Simulation summary

With DFT-PBEsol, we obtain for sulfur on the nitrogen site (next to 6 Ta) in Ta2Nb4C3N3 [P-3m1] (1 in every 12 substituted) a near-Fermi-level density of states (DOS, window half-width ≈ 0.4 eV) of 0.339 states/eV per atom.
Calculations on Ba2HfFeO6 [Fm-3m] with BEEF-vdW yield a near-Fermi-level density of states (DOS, window half-width ≈ 0.4 eV) of 0.341 states/eV per atom, a near-EF spin polarization of -96.74 % and a largest atomic spin magnetic moment of 1.641 μ_B.
Calculations on SrAu2Zn2 [Cmme] with SG4 yield a near-Fermi-level density of states (DOS, window half-width ≈ 0.4 eV) of 0.430 states/eV per atom.
Calculations on Sn substituting for Si (site 5 of 8) in GeSi4C2 [Cm] (1 in 24) with DFT-HSE06 yield a near-Fermi-level density of states (DOS, window half-width ≈ 0.4 eV) of 0.152 states/eV per atom.
With TM, we obtain for Ti4AuAg [P4/mmm] a near-Fermi-level density of states (DOS, window half-width ≈ 0.4 eV) of 0.739 states/eV per atom.
With optB88-vdW, we obtain for K2HfTaO6 [Fm-3m] a near-Fermi-level density of states (DOS, window half-width ≈ 0.4 eV) of 0.473 states/eV per atom.
Calculations on FeAl5 [P21/m] with SG4 yield a near-Fermi-level density of states (DOS, window half-width ≈ 0.4 eV) of 0.374 states/eV per atom.
With DFT-PBEsol, we obtain for Ta5Fe [C2/m] a near-Fermi-level density of states (DOS, window half-width ≈ 0.4 eV) of 0.842 states/eV per atom, a near-EF spin polarization of 0.43 %, a Hill shear modulus of 78.90 GPa, a VRH Young's modulus of 211.3 GPa, a largest atomic spin magnetic moment of 0.334 μ_B and a Hill-averaged Poisson ratio of 0.339.
With DFT-r2SCAN, we obtain for LaPt5Sb [P-1] a near-Fermi-level density of states (DOS, window half-width ≈ 0.4 eV) of 0.507 states/eV per atom.
Calculations on La2Pt4PdGa3 [C222] with HSEsol yield a near-Fermi-level density of states (DOS, window half-width ≈ 0.4 eV) of 0.372 states/eV per atom.
Calculations on zinc on the cobalt site (next to 4 Al and 4 Hf) in HfCo3Al2 [P-3m1] (1 in every 18 substituted) with DFT-PBEsol yield a near-Fermi-level density of states (DOS, window half-width ≈ 0.4 eV) of 0.551 states/eV per atom, a near-EF spin polarization of 14.71 %, a net spin magnetisation per cell of 4.989 μ_B and a largest atomic spin magnetic moment of 0.617 μ_B.
Calculations on the neutral gallium vacancy (12-fold site) in Mg2La3Ga9 [C2/m] (28 atoms/cell) with DFT-PBEsol yield a near-Fermi-level density of states (DOS, window half-width ≈ 0.4 eV) of 0.419 states/eV per atom.
With DFT-r2SCAN, we obtain for Co4Pd3Ni3 [P3m1] a near-Fermi-level density of states (DOS, window half-width ≈ 0.4 eV) of 0.989 states/eV per atom, a near-EF spin polarization of -70.08 % and a largest atomic spin magnetic moment of 2.135 μ_B.
With DFT-HSE06, we obtain for a neutral zirconium self-interstitial in ScZrPd4Ga2 [P-6m2] (32 atoms/cell) a near-Fermi-level density of states (DOS, window half-width ≈ 0.4 eV) of 0.386 states/eV per atom.
With mBEEF, we obtain for Fe11Co2Pt2Ni [Pmm2] a near-Fermi-level density of states (DOS, window half-width ≈ 0.4 eV) of 0.658 states/eV per atom, a near-EF spin polarization of -57.81 % and a largest atomic spin magnetic moment of 3.077 μ_B.
Calculations on gold on the platinum site in L12 PtNi3 [Pm-3m] (1 in every 8 substituted) with DFT-r2SCAN (remark: doubtful: the cells may be in different spin or electronic states, so their differences needn't come from the stated change) yield a near-Fermi-level density of states (DOS, window half-width ≈ 0.4 eV) of 1.065 states/eV per atom, a near-EF spin polarization of -70.54 %, a net spin magnetisation per cell of 22.38 μ_B and a largest atomic spin magnetic moment of 0.885 μ_B.
With r2SCAN+SOC, we obtain for indium on the tin site (site 3 of 3) in NbSn3S7Se [P3m1] (1 in every 9 substituted) a near-Fermi-level density of states (DOS, window half-width ≈ 0.4 eV) of 0.337 states/eV per atom.
Calculations on Pb substituting for Pd (site 3 of 3) in HfPd3Te7Se [P3m1] (1 in 9) with DFT-PBEsol yield a near-Fermi-level density of states (DOS, window half-width ≈ 0.4 eV) of 0.414 states/eV per atom.
Calculations on vanadium on the niobium site in 1T-NbSe2 (1 in every 9 substituted) with r2SCAN+D3(BJ) yield a near-Fermi-level density of states (DOS, window half-width ≈ 0.4 eV) of 0.436 states/eV per atom, a near-EF spin polarization of -0.30 % and a largest atomic spin magnetic moment of 1.908 μ_B.
With rev-vdW-DF2, we obtain for a neutral palladium self-interstitial in Ca2Pd4AlGe3 [P-4m2] (30 atoms/cell) a near-Fermi-level density of states (DOS, window half-width ≈ 0.4 eV) of 0.476 states/eV per atom.
With DFT-PBEsol, we obtain for Co3CuSn6 [P3m1] a near-Fermi-level density of states (DOS, window half-width ≈ 0.4 eV) of 0.601 states/eV per atom and an enthalpy of mixing ΔH_mix from the P63/mmc end members Cu2Sn3 and Co2Sn3 of -18.26 meV/atom.
Calculations on Zr3AlS [Cmcm] with optB88-vdW yield a near-Fermi-level density of states (DOS, window half-width ≈ 0.4 eV) of 0.699 states/eV per atom.
With HSEsol, we obtain for Ca3Pt4Ga4 [I-42m] a near-Fermi-level density of states (DOS, window half-width ≈ 0.4 eV) of 0.265 states/eV per atom.
Calculations on a neutral rhodium antisite on the platinum site in RhPt [P4/nmm] (32 atoms/cell) with r2SCAN+SOC yield a near-Fermi-level density of states (DOS, window half-width ≈ 0.4 eV) of 1.408 states/eV per atom.